First-principles data

zinc-blende GaP [F-43m], N substituting for P, electrically neutral
functional: r2SCAN
displacement of N from the lattice site: 0.00 Å

diamond cubic Si, substitutional N, q = +1
functional: r2SCAN
displacement of N from the lattice site: 0.00 Å

tetragonal GeO2, N substituting for O, electrically neutral, paramagnetic with 1 unpaired e⁻
functional: r2SCAN
displacement of N from the lattice site: 0.02 Å

cubic C [Fd-3m], substitutional N, electrically neutral, paramagnetic with 1 unpaired e⁻
functional: r2SCAN
displacement of N from the lattice site: 0.23 Å